Simulation summary

[hybrid DFT (HSE06)] GaAlNa2P2H2 [Cm] (remark: doubtful: it includes the strain energy of another functional's geometry): mixing enthalpy with respect to P63mc NaAlPH and P63mc NaGaPH = 1.212 meV/atom
[DFT-PBEsol] Al3RhSc3Si2 [P-62m], Sn_{Al} defect, 1/9 substitution: N(E) within ~0.4 eV of E_F = 0.388 states/eV per atom
[PET-OMAD-S (machine-learned potential)] CuGe2As3 [Imm2]: heat of formation = -0.01 eV per atom
[DFT (r2SCAN)] Al3Pt2 [P-3m1], Ta_{Al} defect (6-fold site), 1/18 substitution: lattice parameter a = 4.249 angstrom, unit cell dimension c = 5.179 angstrom, mean dopant–neighbour distance over the 6 closest atoms = 2.624 angstrom, relative change in volume per atom = 1.595 %
[hybrid DFT (HSE06)] CuRh5 [P4/mmm], (101)-oriented surface, 7.8 Å thin film: N(E) within ~0.2 eV of E_F = 0.878 states/eV per atom
[DFT (r2SCAN)] Ti5Sb3 [P63/mcm], Hf_{Ti} defect (8-fold site), 1/20 substitution: lattice parameter a = 8.072 angstrom, unit cell dimension c = 5.449 angstrom, mean dopant–neighbour distance over the 8 closest atoms = 2.870 angstrom, relative change in volume per atom = 1.224 %
[DFT (r2SCAN)] Ni4Pd3Pt [I4/mmm], (100)-oriented surface, 7.5 Å thin film: work function = 4.85 eV
[HSE06+D3(BJ)] In3GaSe4 [Pmm2], Sn substituting for Ga, 1 in 4: calculated largest gap near E_F = 0.708 eV, calculated energy of the lowest unoccupied state relative to the highest occupied state = 0.000 eV